| formula | symmetry | functional | remark | threshold energy for direct absorption of 1 per micrometer [eV] | calculated blueshift of the absorption onset from the bandgap [eV] | threshold energy for direct absorption of 10 per micrometer [eV] | direct-transition absorption coefficient α(589 nm) [per μm] | theoretical maximum power conversion efficiency of a 0.5 μm thick solar cell from direct absorption [%] |
|---|---|---|---|---|---|---|---|---|
| C14H21NO3 | #4 | r²SCAN+rVV10 shifted to the HSE06 gap | - | 4.60 | 0.01 | 4.62 | 0.00 | 0.0 |
| Zn3B7O13F | #161 | r²SCAN shifted to the HSE06 gap | - | 6.93 | 0.56 | 7.47 | 0.00 | 0.0 |
| Cs2TlLaO4 | #82 | r²SCAN+rVV10 shifted to the HSE06 gap | - | 3.95 | 0.65 | 4.28 | 0.00 | 0.1 |
| CsTlGeS3 | P-1 | r²SCAN+rVV10 shifted to the HSE06 gap | - | 3.03 | 0.38 | 3.27 | 0.00 | 3.8 |
| NdClF2 | #63 | r²SCAN shifted to the HSE06 gap | 4f levels left out | 7.08 | 0.47 | 7.54 | 0.00 | 0.0 |
| C3H7ClN8 | #2 | r²SCAN+rVV10 shifted to the HSE06 gap | - | 5.38 | 0.13 | 5.42 | 0.00 | 0.0 |
| FrBeF3 | #62 | r²SCAN shifted to the HSE06 gap | - | 8.49 | 0.26 | 9.41 | 0.00 | 0.0 |
| BaCuCo2F8 | #2 | r²SCAN+U shifted to the HSE06 gap | - | 3.78 | 0.32 | 4.70 | 0.00 | 0.3 |
| KAlH4P4O14 | #2 | r²SCAN+rVV10 shifted to the HSE06 gap | - | 8.71 | 0.89 | 9.71 | 0.00 | 0.0 |
| UO2(IO3)2 | P21/c | r²SCAN shifted to the HSE06 gap + spin-orbit coupling | - | 3.96 | 0.08 | 4.56 | 0.00 | 0.0 |
| BaScReO6 | #149 | r²SCAN shifted to the HSE06 gap | - | 3.93 | 0.32 | 4.24 | 0.00 | 0.2 |
| Rb2LiCrBr6 | #164 | r²SCAN+U+rVV10 shifted to the HSE06 gap | - | 3.38 | 0.37 | 3.49 | 0.00 | 1.7 |
| CuSn(NH3)2(OH)6 | #2 | r²SCAN+rVV10 shifted to the HSE06 gap | - | 4.38 | 0.04 | 4.39 | 0.00 | 0.0 |
| Dy2Hf2Mo7O28 | #15 | r²SCAN shifted to the HSE06 gap | 4f levels left out | 5.11 | 0.44 | 5.41 | 0.00 | 0.0 |
| K3NbO2S2 | #42 | r²SCAN+rVV10 shifted to the HSE06 gap | - | 4.22 | 0.16 | 4.36 | 0.00 | 0.0 |
| C16H32N6NiO14 | #2 | r²SCAN+rVV10 shifted to the HSE06 gap | - | 4.45 | 0.23 | 4.79 | 0.00 | 0.0 |